BSi2As [No. 122], (110) face, 3.6-Å-thick slab by HSE06+BSE => binding energy of the lowest direct exciton 0.616 eV
HfTaMn2 [No. 123], (110) face, 6.5-Å-thick slab by HSE06 hybrid DFT => density of states within about 0.2 eV of the Fermi level 0.558 states/eV per atom, spin polarisation near the Fermi level -38.33 %, largest spin moment on one atom 3.403 μB
Ca2Ru3O8 [No. 1] by TM => calculated gap between filled and empty levels 0.147 eV
Cs2CaZn2S4 [No. 12] by PBE0 => volume 27.0 Å³ per atom
LiAgGa2S4 [No. 82], neutral missing Ga atom (site 2 of 2), 32-atom simulation cell by HSE06 hybrid DFT (remark: doubtful: the run may have ended in a false, metastable or unconverged electronic or spin state) => calculated widest gap near the Fermi level 2.714 eV, calculated gap between filled and empty levels 0.000 eV, net spin moment of the cell 1 μB, largest spin moment on one atom 0.113 μB
Ag4SnBi [No. 216] by optB88-vdW => density of states within about 0.4 eV of the Fermi level 0.332 states/eV per atom
Zr3Ti3NiSb2 [No. 157], neutral Ni-on-Sb antisite, 27-atom simulation cell by optPBE-vdW => density of states within about 0.4 eV of the Fermi level 1.157 states/eV per atom
La2Pt3IrSn4 [No. 21], neutral missing La atom, 30-atom simulation cell by r²SCAN+SOC => density of states within about 0.4 eV of the Fermi level 0.526 states/eV per atom